Simulation summary

| formula | case | method | remark | result |
|---|---|---|---|---|
| amorphous InGaZnO_x (In/Ga/Zn molar ratio 5/1/6) | Zn atom (neighbours O at 1.90, 1.98 and 2.01 Å; nearest metal Zn at 2.72 Å; 1.9 Å from the defect) with the most spin in its sphere at an O vacancy with one H 4.0 Å away (charge 0; as H on metal; the missing O was bonded to 4 Zn; the metals nearest to the vacant site are Zn at 1.7 Å, Zn at 1.9 Å, Zn at 2.0 Å, In at 2.5 Å and Zn at 3.2 Å) | DFT (r2SCAN) | a learned potential made the glass; it may ionize in a larger cell; this form is never the stable one in HSE06 | atomic s spin population ρ$_s$ in the PAW sphere 0.054 electrons; p-projected spin density integrated over the atomic PAW sphere 0.051 electrons; local d spin magnetization in the PAW sphere 0.002 electrons |
| amorphous InGaZnO4 (cooled at 270 K/ps) | O atom (neighbours Ga at 1.89 Å (which has 4 O), In at 2.08 Å (3 O), In at 2.17 Å (5 O); 3.21 Å from the defect) at an O vacancy holding one H (charge 0; as H on metal; the missing O was bonded to 2 In, 1 Ga and 1 Zn; nearest metals Ga at 1.8 Å, Zn at 2.0 Å, In at 2.3 Å, In at 3.6 Å and In at 3.7 Å) | LAK on r2SCAN geometries | a learned potential made the glass; this form is never the stable one in HSE06 | atomic s spin population ρ$_s$ in the PAW sphere 0.007 electrons; p-projected spin density integrated over the atomic PAW sphere 0.065 electrons |
| amorphous InGaZnO_x (In/Ga/Zn molar ratio 1/1/2) | Zn atom (neighbours O at 1.87, 1.90 and 2.05 Å; nearest metal In at 2.78 Å; 2.41 Å from the defect) at an O vacancy holding one H (charge 0; as H on metal; the missing O was bonded to 1 In, 1 Ga and 2 Zn; nearest metals In at 1.6 Å, Zn at 2.3 Å, Zn at 2.4 Å, Ga at 2.4 Å and Ga at 3.5 Å) | DFT (r2SCAN) | a learned potential made the glass; this form is never the stable one in HSE06 | atomic s spin population ρ$_s$ in the PAW sphere 0.020 electrons; p-projected spin density integrated over the atomic PAW sphere 0.036 electrons; local d spin magnetization in the PAW sphere 0.021 electrons |
| amorphous InGaZnO_x (In/Ga/Zn molar ratio 2/1/2) | H atom (neighbours Ga at 1.68 Å (which has 4 O), Ga at 1.89 Å (4 O); nearest O at 2.56 and 2.60 Å) at an O vacancy holding one H (charge 0; as H on metal; the missing O was bonded to 2 In and 1 Ga; nearest metals Ga at 1.6 Å, In at 1.7 Å, Ga at 3.3 Å, In at 3.4 Å and Zn at 3.5 Å) | LAK on r2SCAN geometries | a learned potential made the glass; it may ionize in a larger cell; this form is never the stable one in HSE06 | atomic s spin population ρ$_s$ in the PAW sphere 0.023 electrons |
| amorphous In-Ga-Zn oxide (In:Ga:Zn = 1:4:1) | In atom (neighbours O at 2.07, 2.09, 2.12, 2.27 and 2.28 Å; nearest metal Ga at 2.97 Å; 3.85 Å from the defect) at an O vacancy holding one H (charge 0; as H on metal; the missing O was bonded to 1 In and 2 Ga; nearest metals Ga at 1.7 Å, In at 2.2 Å, Ga at 2.9 Å, Ga at 3.2 Å and Ga at 3.6 Å) | HSE06 on r2SCAN geometries | a learned potential made the glass; it may ionize in a larger cell; this form is never the stable one in HSE06 | atomic s spin population ρ$_s$ in the PAW sphere 0.003 electrons; p-projected spin density integrated over the atomic PAW sphere 0.000 electrons; local d spin magnetization in the PAW sphere 0.000 electrons |
| amorphous In-Ga-Zn oxide (In:Ga:Zn = 1:2:1) | O atom (neighbours Ga at 1.92 Å (which has 4 O), In at 2.14 Å (4 O), In at 2.17 Å (6 O); 1.97 Å from the defect) at an O vacancy with one H 3.7 Å away (charge 0; as H on metal; the missing O was bonded to 1 In and 2 Ga; the metals nearest to the vacant site are In at 1.7 Å, Ga at 1.8 Å, In at 2.7 Å, Ga at 2.8 Å and Ga at 3.2 Å) | HSE06 on r2SCAN geometries | a learned potential made the glass; it may ionize in a larger cell; this form is never the stable one in HSE06 | atomic s spin population ρ$_s$ in the PAW sphere 0.009 electrons; p-projected spin density integrated over the atomic PAW sphere 0.081 electrons |
| non-crystalline Ga-Zn oxide of metal composition Ga:Zn = 1:1 | Ga atom (neighbours O at 1.82, 1.93 and 1.95 Å; nearest metal Ga at 2.87 Å; 1.9 Å from the defect) with the most spin in its sphere at an O vacancy holding one H (charge 0; as H on metal; the missing O was bonded to 1 Ga and 3 Zn; nearest metals Zn at 1.8 Å, Zn at 1.9 Å, Ga at 1.9 Å, Ga at 2.9 Å and Zn at 3.0 Å) | HSE06 on r2SCAN geometries | a learned potential made the glass; it may ionize in a larger cell; this form is never the stable one in HSE06 | atomic s spin population ρ$_s$ in the PAW sphere 0.196 electrons; p-projected spin density integrated over the atomic PAW sphere 0.114 electrons; local d spin magnetization in the PAW sphere 0.005 electrons |
| amorphous InGaZnO_x (In/Ga/Zn molar ratio 1/1/4) | O atom (neighbours Zn at 1.89 Å (which has 3 O), Zn at 1.95 Å (4 O), Zn at 1.99 Å (4 O), Zn at 2.19 Å (4 O); 2.89 Å from the defect) at an O vacancy with one H 2.2 Å away (charge 0; as H on metal; the missing O was bonded to 4 Zn; the metals nearest to the vacant site are Zn at 1.5 Å, Zn at 2.3 Å, Zn at 2.9 Å, Zn at 3.1 Å and Zn at 3.2 Å) | HSE06 on r2SCAN geometries | a learned potential made the glass; it may ionize in a larger cell; this form is never the stable one in HSE06 | atomic s spin population ρ$_s$ in the PAW sphere 0.006 electrons; p-projected spin density integrated over the atomic PAW sphere 0.036 electrons |